crystal & space group & case & functional & relative volume change [%] \\
\hline
Mg4PbSeTe4 & I4/mmm & pressure: 4 GPa & r2SCAN meta-GGA & -6.680 \\
Mg3BN3 & P63/mmc & at 4 GPa & HSE06 hybrid DFT & -3.378 \\
TiSiC2 & R3m & pressure: 4.5 GPa & r2SCAN meta-GGA & -2.236 \\
Si2CGe & P-4m2 & pressure: 5 GPa & r2SCAN meta-GGA & -3.688 \\
wurtsalt ZrZnN2 & - & pressure: 5 GPa & r2SCAN meta-GGA & -2.410 \\
ordered Sn0.5Ge0.5 & P-3m1 & pressure: 1 GPa & r2SCAN meta-GGA & -1.911 \\
Zr2CO & R-3m & pressure: 6 GPa & r2SCAN meta-GGA & -2.668 \\
Hf3Zr2S6Se4 & P3m1 & at 0.5 GPa & r2SCAN+D3(BJ) & -1.587 \\
ordered BCl1.5I1.5 & P-6 & pressure: 0.5 GPa & HSE06+D3 & -10.88 \\
InGa2P2As & I-4m2 & at 1 GPa & r2SCAN meta-GGA & -1.251 \\
In3GaPSb3 & R3m & at 1.5 GPa & r2SCAN meta-GGA & -2.781 \\
HfTiGe2O8 & I-4 & at 4 GPa & r2SCAN meta-GGA & -1.709 \\
TiAg2BeSe4 & I-4 & pressure: 1 GPa & r2SCAN meta-GGA & -1.569 \\
CoC2N2S2 & C2/m & at 2 GPa & r2SCAN+rVV10 & -6.706 \\
Al4PAs2Sb & R3m & pressure: 1.5 GPa & r2SCAN meta-GGA & -1.971 \\
GeSiCSn & P3m1 & at 5 GPa & r2SCAN meta-GGA & -4.401 \\
magnesite (magnesium carbonate) & R-3c & pressure: 10 GPa & r2SCAN meta-GGA & -6.982 \\
CS14 & R-3m & pressure: 1.5 GPa & HSE06+D3 & -14.07 \\
Zn3Be2SSe4 & R3m & pressure: 4 GPa & r2SCAN meta-GGA & -4.850 \\
CuPt-ordered InAlP2 & R3m & at 4 GPa & r2SCAN meta-GGA & -4.515 \\
MoLa6O12 & R-3 & pressure: 2 GPa & r2SCAN meta-GGA & -1.474 \\
zinc silicon arsenide (ZnSiAs2) & R3m & pressure: 4.5 GPa & r2SCAN meta-GGA & -5.480 \\
Ni5SbTe2 & I4/mmm & pressure: 2 GPa & r2SCAN+rVV10 & -3.501 \\
bct silicon & I4/mmm & pressure: 2 GPa & HSE06 hybrid DFT & -2.101 \\